DFT results

Li(H2SeO3)(HSeO3) (lithium trihydrogen selenite) in Pc, No. 7; vdW-DF3-opt2; computed min. direct gap: 4.26 eV [lab value: optical gap = 4.9 eV (single crystal, 298 K, approximate value, optical absorption edge)]
rock-salt ytterbium monosulfide in Fm-3m, No. 225; LAK (remark: the same as its TO mode, since it is a metal in this method); zone-center LO phonon frequency: 212 cm⁻¹ [lab value: zone-centre LO phonon = 272 cm⁻¹ (IR)]
sulvanite (Cu3VS4); r2SCAN+D4 (remark: the highest polar mode's); zone-center TO phonon frequency: 452 cm⁻¹
half-Heusler TiPtSn in F-43m, No. 216; DFT-r2SCAN; energy required to separate the solid into free neutral atoms: 5.48 eV atom⁻¹